First-principles data

rev-vdW-DF2//r2SCAN+rVV10 predicts that the reaction Ru(EtCp)(NC4H4) → C11H12NRu* + H* (by C-H scission, on the surface's metal atoms; Ru(EtCp)(NC4H4) = (ethylcyclopentadienyl)(pyrrolyl)ruthenium) at a full inhibitor layer of bis(dimethylamino)dimethylsilane (bound by SiMe2(NMe2)2 → SiC4H12N* + C2H6N*; 1.1 per nm²), less one molecule per cell, on pristine (100) surface of TiN (1.78 nm² supercell) (remark: not checked against measurements) has a transition-state energy relative to the separated reactants of -0.51 eV, a barrier height measured from the adsorbed state of 1.83 eV and a TS energy on the inhibited surface relative to that on the uninhibited surface, each at its best site of -0.22 eV. ωB97M-V//r2SCAN+rVV10 predicts that the reaction O-H* + HfCl4 → O-HfCl3* + HCl at a full inhibitor layer of 1,2-ethanedithiol (bound by ethanedithiol + OH* → C2H5S2* + H2O; 3.3 per nm²) on amorphous HfO2 with 6.7 OH per nm² (1.19 nm² cell) (remark: not checked against measurements; an unconfirmed saddle; one patch of a glass that a learned potential made) has a transition-state energy relative to the separated reactants of -0.10 eV, a barrier height measured from the adsorbed state of 1.16 eV and a TS energy on the inhibited surface relative to that on the uninhibited surface, each at its best site of 1.50 eV. rev-vdW-DF2//r2SCAN+rVV10 gives the reaction [C3H4F3S]* + MoCl5 → Cl* + [C3H4F3S]MoCl4 at a full inhibitor layer of CF3C2H4SH (bound by CF3C2H4SH → C3H4SF3* + ½ H2; 6.1 per nm²) on clean (110) facet of W (1.48 nm² supercell) (remark: not checked against measurements; the top may be a constrained point on the way into the layer) a transition-state energy relative to the separated reactants of 5.79 eV. rev-vdW-DF2//r2SCAN+rVV10 predicts that the reaction [C2H3O2]* + Ru(acac)2(CO)2 → [C2H3O2]Ru(acac)2(CO)* + CO (Ru(acac)2(CO)2 = bis(acetylacetonato)dicarbonylruthenium) at a full inhibitor layer of acetic acid (bound by AcOH + OH* → C2H3O2* + H2O; 0.7 per nm²) on methylated amorphous SiO2 (a model of SiOCH), with 2.8 Si-CH3 and 1.4 OH per nm² (1.45 nm² cell) (remark: not checked against measurements; one patch of a glass that a learned potential made; the slab may have a lower form) has a transition-state energy relative to the separated reactants of 2.05 eV, a reaction energy from the separated reactants to the adsorbed products of 0.91 eV and an energy of the separated products relative to the separated reactants of 1.10 eV. rev-vdW-DF2//r2SCAN+rVV10 gives the reaction [C4H10O3P]* + HfI4 → I* + [C4H10O3P]HfI3* at a full inhibitor layer of butylphosphonic acid (bound by BuPO3H2 → PC4H10O3* + ½ H2; 5.4 per nm²), less one molecule per cell, on clean (111) facet of Cu (1.48 nm² supercell) (remark: not checked against measurements; a lower path may exist; the reference layer relaxed to a lower form; the top may be a constrained point on the way into the layer) a transition-state energy relative to the separated reactants of 2.07 eV.